## tetragonal ZnGa2SiO6 in I4/m, constrained to the ZnIn2SiO6 lattice
LDA results
mean nearest-neighbour (NN) spacing: 1.847 Å
mean distance between the gallium site and the 4 closest atoms: 2.130 Å

## Ba2FeVO6 in Pmm2, -2.4% uniaxial strain along [100], other dimensions held
PBEsol results
mean nearest-neighbour (NN) spacing: 2.024 Å
shortest V–neighbor distance in the first coordination shell: 1.719 Å
d_max from V to its first coordination shell: 1.904 Å

## orthorhombic Ge5Si9 in Imm2, applied [100]–[001] shear of +3.38%
PBEsol results
mean nearest-neighbour (NN) spacing: 2.367 Å
shortest Ge–neighbor distance in the first coordination shell: 2.380 Å
d_max from Ge to its first coordination shell: 2.449 Å

## HfVSe2Te2, two-dimensional structure
PBE results
mean nearest-neighbour (NN) spacing: 2.639 Å
vertical height h between the lowest and highest atoms: 3.412 Å
lattice parameter a: 3.695 Å
cell parameter along the b axis: 6.400 Å
mean distance between the vanadium site and the 6 closest atoms: 2.664 Å

## PTeBiSe2, two-dimensional structure
PBE results
mean nearest-neighbour (NN) spacing: 2.613 Å
vertical height h between the lowest and highest atoms: 5.718 Å
lattice parameter a: 3.969 Å
cell parameter along the b axis: 10.36 Å
d_avg (Bi site to first-shell neighbours): 2.956 Å

## orthorhombic ordered In0.5Al0.5Bi in Pmmm, applied [001]–[100] shear of +3.6%
PBE results
mean nearest-neighbour (NN) spacing: 3.086 Å
shortest In–neighbor distance in the first coordination shell: 3.086 Å
d_max from In to its first coordination shell: 3.389 Å

## monoclinic MgZn2O3 in Cm, under biaxial strain of +1.6% in the (001) plane, other dimensions fixed
LDA results
mean nearest-neighbour (NN) spacing: 1.971 Å
shortest O–neighbor distance in the first coordination shell: 1.960 Å
d_max from O to its first coordination shell: 1.987 Å

## BiRuFe2O6 in R3, +5.4% shear strain between [0001] and [1-100]
PBE results
mean nearest-neighbour (NN) spacing: 1.987 Å
shortest O–neighbor distance in the first coordination shell: 1.919 Å
d_max from O to its first coordination shell: 2.435 Å